CCSD(T)//ωB97X-D3(BJ) run on gaseous InMe2(OAc), name: (acetato)dimethylindium (remark: not checked against measurements) finished: first vertical ionization energy = 9.71 eV, IP_ad = 8.68 eV, EA_ad (rearranged anion structure) = 0.24 eV, VDE of the rearranged anion = 1.77 eV